Simulation summary

VASP (PBEsol, Makov-Payne) run on three-coordinate oxygen vacancy neighboring magnesium in the polar HfO2 polymorph at a relative chemical potential Δμ(O) of −4.5 eV (remark: Fermi level 2 eV below the conduction edge) finished: formation energy = 2.00 eV